Computed values

Crystal & Symmetry & Method & Density ρ [g/cm3] & E_coh [eV per atom] & N(EF) [per eV per atom] \\
\hline
Cr1 N2 Nb1 & P6₃/mmc, no. 194 & DFT (r2SCAN) & 7.23 & 5.92 & 0.095 \\